Calculated properties

| formula | symmetry | system | theory | remark | result |
|---|---|---|---|---|---|
| Mn diffusion along the coincidence interface of Ru(0001) with Ti-terminated TiN(111) | - | matched at 16:13 surface cells, rotated by 13.9°, TiN strained by 0.3% and 0.3% | PBEsol | the same calculation in r2SCAN missed its lab check; an idealized interface | migration barrier of the pair of substitutional Mn and a vacancy on Ru sites (along [2-1-10]) 2.57 eV; migration barrier of the pair of substitutional Mn and a vacancy on Ru sites (along [01-10]) 2.57 eV; migration barrier of the Mn interstitial or interstitialcy (along [2-1-10]) 1.56 eV; migration barrier of the Mn interstitial or interstitialcy (along [01-10]) 1.56 eV |
| H<sub>2</sub>O<sub>2</sub>/HCl oxidation of the Ge-H bond in the SiGe cluster model GeH(SiH<sub>3</sub>)<sub>2</sub>-H, in water | - | extra explicit H2O: 3, etchant: 1 M and preassociated, oxidation: single-step | ωB97M-V/SMD//B3LYP-D4 | this method missed its lab check | Gibbs energy of the reactant complex relative to the separated reactants (25 °C) 28.8 kJ/mol; Gibbs energy of the transition state relative to the separated reactants (Ge-O forms, H-O forms, Ge-H breaks and O-O breaks, 25 °C) 129.6 kJ/mol; Gibbs energy of the product complex relative to the separated reactants (25 °C) -366.4 kJ/mol |
| the reactant complex of the gas-phase silylation CoCl2 + Si2H6 → Co(SiH3)Cl + SiH3Cl | - | quartet | ωB97X-D3(BJ) | - | entropy at 298 K and 1 bar relative to the separated reactants -139.1 J/(mol K); Co-H distance (additional bond between the two reactants) 1.93 Å; Co-H Mayer bond order (additional bond between the two reactants) 0.21; Co-Si distance (additional bond between the two reactants) 2.75 Å; Co-Si Mayer bond order (additional bond between the two reactants) 0.23; total Hirshfeld charge on the first reactant's atoms -0.25 e |
| amorphous In-Ga-Zn oxide (In:Ga:Zn = 1:1:2) | - | In atom (with a share of the trapped electrons; neighbours O at 2.10, 2.19, 2.20 and 2.30 Å; nearest metal Zn at 2.87 Å; 1.86 Å from the defect) at an O vacancy (charge 0; the missing O was bonded to 1 In, 1 Ga and 2 Zn; nearest metals Zn at 1.8 Å, In at 1.9 Å, Zn at 1.9 Å, Ga at 2.5 Å and Zn at 3.4 Å) | LAK on r2SCAN geometries | such values missed their lab check, which had only other elements; a learned potential made the glass | quadrupole coupling C_Q of ¹¹⁵In -191 MHz; field-gradient asymmetry η 0.12 |
| Ge-doped Σ3 (111)[1-10] symmetric tilt grain boundary of fcc Rh | - | most energetically favourable site, 1 impurity atom per 0.75 nm² | r2SCAN | - | shortest Ge-Rh distance from the solute 2.67 Å; Bader charge of the Ge solute 0.48 e; Voronoi volume of the Ge solute 13.6 Å³ |
| reaction H2O* + O* → 2 OH* on Si-terminated NbSi2(10-12) precovered with 13.7 O per nm² | - | slab area 1.53 × 10⁻¹⁴ cm² per cell | harmonic transition-state theory on r2SCAN+rVV10//rev-vdW-DF2 | the same calculation in rev-vdW-DF2 missed its lab check on clean surfaces' barriers; the surface itself rearranges; the layer has a lower arrangement that the search missed; the layer rearranges into a higher form than its reference, and a lower one may exist; may include a further rebuilding of the surface; the barrier may be too low, as DFT didn't follow the whole path | log10 of the backward rate constant in s⁻¹ (300 °C, per site at unit coverages) -13.9 |
| α-cristobalite SiO<sub>2</sub>(101) at 4.9 NH<sub>2</sub>/nm² | - | etch step (*O)3Si(NH2) + HF(g) → (*O)2SiF(NH2) + *OH (HF breaking the Si-O back bond), simulation box with 1.63 nm² in-plane area | HSE06-D3(BJ)//r2SCAN+rVV10 with a CCSD(T) cluster correction | r2SCAN+rVV10 missed its lab check on barriers; a higher saddle may lie on the way; the saddle covers only a later part of the step; the saddle covers only part of the step; the surface is metastable, as it has a lower form | reverse barrier 0.61 eV |
| Al(CH<sub>3</sub>)<sub>3</sub>* → Al(CH<sub>3</sub>)<sub>2</sub>* + CH<sub>3</sub>* step on a mixed Al/Sc-terminated Al<sub>3</sub>Sc(111) slab carrying 5.2 co-adsorbed I per nm² | - | slab area 1.16 × 10⁻¹⁴ cm² per cell | r2SCAN+rVV10//rev-vdW-DF2 | the same calculation in rev-vdW-DF2 missed its lab check on clean surfaces' barriers; the layer rearranges into a higher form than its reference, and a lower one may exist | activation barrier from the adsorbed reactant 0.55 eV; reverse activation barrier from the separately adsorbed products 0.83 eV; energy of the transition state relative to the gas-phase reactant -0.11 eV |
| gaseous SiF3(acac) | - | name: (acetylacetonato)trifluorosilane | G0W0@ωB97X-D3(BJ)//ωB97X-D3(BJ) | - | binding energy of occupied level 1 (counted from the highest, with levels of like energy grouped) 10.2 eV; binding energy of occupied level 2 (counted from the highest, with levels of like energy grouped) 11.5 eV; binding energy of occupied level 3 (counted from the highest, with levels of like energy grouped) 13.5 eV; binding energy of occupied level 4 (counted from the highest, with levels of like energy grouped) 13.7 eV; binding energy of occupied level 5 (counted from the highest, with levels of like energy grouped) 13.8 eV; binding energy of occupied level 6 (counted from the highest, with levels of like energy grouped) 14.4 eV |
| alpha-quartz GeO<sub>2</sub> | - | hafnium-nitrogen pair (Hf<sub>Ge</sub>–N<sub>O</sub>), most favourable atomic arrangement for each defect charge | HSE06 | the pair may not be bound; not checked against measurements | change in formation energy at a hydrostatic volume change of -1.5% (charge -1, Fermi level at the valence band top) 76 meV; change in formation energy at a hydrostatic volume change of +1.5% (charge -1, Fermi level at the valence band top) -79 meV; change in formation energy at -2% biaxial strain in the (001) plane (charge -1, Fermi level at the valence band top) 130 meV; change in formation energy at +2% biaxial strain in the (001) plane (charge -1, Fermi level at the valence band top) -175 meV; change in formation energy at -1% strain under uniaxial stress along [100] in the most favourable orientation (charge -1, Fermi level at the valence band top) -9 meV; change in formation energy at +1% strain under uniaxial stress along [100] in the most favourable orientation (charge -1, Fermi level at the valence band top) -62 meV |
| a-In-Zn-O (cation ratio In:Zn = 1:5) | - | O atom (bonded to 2 In and 2 Zn; 3.97 Å from the defect) at interstitial H (charge +1; as a hydroxyl; nearest metals Zn at 2.3 Å, Zn at 2.4 Å, Zn at 2.8 Å, Zn at 2.8 Å and Zn at 2.8 Å) | LAK on r2SCAN geometries | such values missed their lab check; a learned potential made the glass | quadrupole coupling C_Q of ¹⁷O -2.23 MHz |
| amorphous sp²-bonded BN | - | reaction B-N + H2S → B-SH + H-N of one molecule with one B-N bond, at one 1.51 Å bond picked as typical, with the attacked B bonded to 3 N, and the leaving N to 3 B at angles of 102° and 125° to the bond | r2SCAN on r2SCAN+rVV10 geometries | not checked against measurements; the glass is a bond-switching model | energy of the molecule beside the bond before it reacts (relative to the free gas and the empty glass) 0.28 eV |
| β-Si3N4 | P63/m | Si on N's site next to Ti on Si's site, in its lowest form at each charge | HSE06 | not checked against measurements | lowest principal value of the elastic dipole (positive if it expands the crystal) (charge +1, Fermi level at the valence band top) 16.4 eV; middle principal value of the elastic dipole (positive if it expands the crystal) (charge +1, Fermi level at the valence band top) 24.5 eV; highest principal value of the elastic dipole (positive if it expands the crystal) (charge +1, Fermi level at the valence band top) 43.7 eV |
| hydroxylated α-Al<sub>2</sub>O<sub>3</sub> (0001) facet with bridge-bonded OH at a surface concentration of 15.3/nm² | - | Al atom (bonded to 3 O, and to O of the surface) of intact adsorbed Al(OMe)3, surface concentration Γ = 0.73 nm⁻² | r2SCAN on r2SCAN+rVV10 geometries | - | Bader charge of Al (ground state) 2.48 e; Bader charge of Al (with the core hole, counting its charge) 2.96 e; adsorbate's gain of Bader electrons with the core hole (which overstates the charge transfer) 0.18 |
| hydroxylated (0001) surface of hexagonal La<sub>2</sub>O<sub>3</sub> with 10.0 OH groups per square nanometer | - | band of the O-H stretch of weakly hydrogen-bonded OH bonded to three La (the lower in wavenumber of 2 such; one mode per cell) at the reacting site before the step O-H* + HfCl4 → O-HfCl3* + HCl, computational cell 1.2 nm² in area | rev-vdW-DF2 | such values missed their lab check in r2SCAN+rVV10; one of several forms of this termination | harmonic wavenumber 3582 cm-1 |
| amorphous In-Ga-Zn oxide (In:Ga:Zn = 2:1:2) | - | O atom (bonded to 2 In and 1 Zn; 3.15 Å from the defect) at an O vacancy holding one H (charge -1; as H on metal; the missing O was bonded to 1 In, 1 Ga and 1 Zn; nearest metals Ga at 1.8 Å, Zn at 1.9 Å, Zn at 2.5 Å, In at 2.7 Å and Ga at 3.6 Å) | LAK on r2SCAN geometries | such values missed their lab check; a learned potential made the glass; it may ionize in a larger cell; metals trap two of the electrons, and in HSE06 such forms are almost never as stable as charge +1 | quadrupole coupling C_Q of ¹⁷O 4.69 MHz |
| amorphous In-Ga-Zn oxide (In:Ga:Zn = 5:1:3) | - | O atom (bonded to 2 In and 1 Zn at 1.92 to 2.10 Å), defect-free, quenched sample 6 | r2SCAN with semicore states | such values missed their lab check; a learned potential made the glass | quadrupole coupling C_Q of ¹⁷O 3.95 MHz |
| m-ZrO<sub>2</sub> | - | nickel incorporated on the zirconium sublattice (Ni<sub>Zr</sub>), M<sub>tot</sub> = 2 μ_B at q = 0, M<sub>tot</sub> = 1 μ_B at q = -1 | HSE06 | the same atoms are lower as another defect; such values missed their lab check | effective phonon energy (charge 0, along the 0/-1 configuration coordinate) 34 meV; relaxation energy (charge -1, from the geometry of charge 0) 1.34 eV; Huang Rhys factor (charge -1, from the geometry of charge 0) 31; effective phonon energy (charge -1, along the 0/-1 configuration coordinate) 38 meV; emission width at 0 K (electron capture at charge 0) 0.56 eV |
| (2×1) reconstruction of clean Si(001) | - | band of the twist of SiH2 bonded to Cl and Si (one mode per cell) at the reacting site after the step SiH3Cl(g) → SiH2Cl* + H* (at the two atoms of one dimer (bare Si and bare Si)), computational cell 2.4 nm² in area | PBEsol | not checked against measurements; the product may have lower forms | infrared intensity (per cell, field normal to the surface) 0.6 km/mol |
| product complex of the gas-phase abstraction Cu(hfac)(cod) + OH → Cu(cyclo[CH2CH2CHCHCH2CHCHCH])(hfac) + H2O | - | doublet; cod: 1,5-cyclooctadiene, hfac: hexafluoroacetylacetonate | PBE0-D3(BJ)//ωB97X-D3(BJ) | not checked against measurements | enthalpy at 298 K relative to the separated reactants -161.5 kJ/mol |
| ZnF<sub>2</sub>(110) facet | - | ligand transfer F* + HCOOH → HCOO* + HF, which hands HCOO to a top Zn atom (originally bonded to 5 F), periodic surface cell, 1.65 nm² in area | transition-state theory on r2SCAN+rVV10 | this method missed its lab check on barriers; the products lie above the transition state | log10 of the rate constant of crossing the barrier in s⁻¹ (from the adsorbed state, 150 °C) 2.9; log10 of the rate constant of crossing the barrier in s⁻¹ (from the adsorbed state, 250 °C) 4.6; log10 of the rate constant of crossing the barrier in s⁻¹ (from the adsorbed state, 350 °C) 5.7 |
| gaseous WOCl4(C2H4) | - | name: tetrachloro(ethylene)oxotungsten | G0W0@ωB97X-D3(BJ)//ωB97X-D3(BJ) | not checked against measurements | binding energy of occupied level 7 (counted from the highest, with levels of like energy grouped) 13.7 eV; binding energy of occupied level 8 (counted from the highest, with levels of like energy grouped) 14.2 eV; binding energy of occupied level 9 (counted from the highest, with levels of like energy grouped) 14.8 eV; binding energy of occupied level 10 (counted from the highest, with levels of like energy grouped) 14.8 eV; binding energy of occupied level 11 (counted from the highest, with levels of like energy grouped) 15.2 eV; binding energy of occupied level 12 (counted from the highest, with levels of like energy grouped) 15.6 eV |
| zinc-blende GaSb | F-43m | Ir on Ga's site | r2SCAN+rVV10 | the spin is unsure | unpaired electrons (charge +1) 1; unpaired electrons (charge 0) 0.0; unpaired electrons (charge -1) 1; local moment on the Ir atom (charge +1, in its PAW sphere) 0.34 μB; local moment on the Ir atom (charge -1, in its PAW sphere) 0.38 μB |
| reaction Pt(CH3)3(Cp)* → Pt(cyclo[CCHCHCHCH])(CH3)3* + H* on Si-terminated PtSi(011) (axes b < a < c) precovered with 2.5 H per nm² | - | slab area 1.58 × 10⁻¹⁴ cm² per cell | r2SCAN+rVV10//rev-vdW-DF2 | the same calculation in rev-vdW-DF2 missed its lab check on clean surfaces' barriers | activation barrier from the adsorbed reactant 0.59 eV; energy of the transition state less that on the clean surface, both relative to the gas -0.02 eV |
| a-In-Zn-O (cation ratio In:Zn = 2:1) | - | O atom (neighbours Zn at 1.91 Å (which has 5 O), Zn at 1.92 Å (4 O), In at 2.24 Å (4 O); 3.1 Å from the defect) at an O vacancy (charge 0; the missing O was bonded to 3 In; nearest metals In at 1.3 Å, In at 1.7 Å, In at 3.4 Å, Zn at 3.5 Å and In at 3.5 Å) | r2SCAN ΔSCF | not checked against measurements; a learned potential made the glass; the structure isn't a minimum in HSE06; it may ionize in a larger cell; includes a lasting rearrangement of the glass | core-level O 1s binding-energy shift (relative to its element's mean in the defect-free film) -0.92 eV |
| H<sub>3</sub>PO<sub>4</sub>-induced splitting of SiF<sub>3</sub>-NHBH<sub>2</sub> (SiBN model cluster) at its Si–N bond under aqueous conditions | - | associative pathway, 3 additional explicit waters, etchant concentration 1 mol/L | r2SCAN-D4/SMD//B3LYP-D4 | this method missed its lab check; ωB97M-V's Si-N barriers are far below those from measured etch rates | Gibbs energy barrier at 25 °C (largest rise from the reactants or any minimum reached first) 50.1 kJ/mol; log10 of the Eyring rate per bond in s⁻¹ (25 °C, 1 mol/L of etchant) 4.0 |
| Nb | Im-3m | free-standing 0.7 nm thick (110) film, 3 atomic layers, with 6.4 F atoms/nm² adsorbed in an ordered layer on the top face | r2SCAN | - | density of states at the Fermi level (per atom of the conductor) 1.03 states/(eV atom) |
| AlSb | - | vanadium incorporated on the aluminum sublattice | DD-RSH-CAM | this method missed its lab check on levels | zero phonon line (electron capture at charge 0) 1.06 eV; relaxation energy (electron capture at charge 0) 0.17 eV; mean phonon energy (electron capture at charge 0) 26 meV; lower bound on the Huang Rhys factor (electron capture at charge 0) 6.5; classical barrier to nonradiative capture (electron capture at charge 0) 1.18 eV; emission peak if radiative (electron capture at charge 0) 0.89 eV |
| SiH<sub>3</sub>Br* → SiH<sub>3</sub>* + Br* on the Sc/Si-terminated ScSi(010) surface (lattice constants c < a < b) | - | - | r2SCAN+rVV10//rev-vdW-DF2 | the same calculation in rev-vdW-DF2 missed its lab check; the saddle has no imaginary mode on a rigid slab; it probably has a faster way to split; the saddle is mainly another motion than the bond's breaking | activation barrier from the adsorbed reactant 0.02 eV; energy of the transition state relative to the gas-phase reactant -1.75 eV |
| GaAs | - | boron-tellurium pair (B<sub>Ga</sub>–Te<sub>As</sub>), in the q = +1 charge state | r2SCAN | - | Bader charge of As (mean over 3 atoms 2.7 Å from the defect's centre) -0.52 e; Bader charge of Ga (mean over 3 atoms 3.4 Å from the defect's centre) 0.64 e; Bader charge of Ga (mean over 6 atoms 4.1 Å from the defect's centre) 0.67 e; Bader charge of Ga (mean over 3 atoms 4.8 Å from the defect's centre) 0.66 e |
| Bi-for-Ta substitution in amorphous Cu<sub>50</sub>Ta<sub>50</sub> | - | average over sites | r2SCAN | not checked against measurements; a learned potential made the glass; only 2 sites gave a value; sites were chosen for an easy hop of the host's atom | binding energy to a neighbouring Ta vacancy (positive if they attract) 0.64 eV |
| wurtzite AlN | P63mc | C on N's site next to Ga on Al's site, charge -1, atom: C with 3 Al at 1.89 Å and 1 Ga at 1.92 Å, part of the defect | r2SCAN ΔSCF | such values missed their lab check | core-level C 1s binding-energy shift (relative to C on N's site at charge -1) 0.31 eV; initial-state part of the C 1s shift (relative to C on N's site at charge -1) 0.37 eV; final-state (screening) part of the C 1s shift (relative to C on N's site at charge -1) -0.06 eV |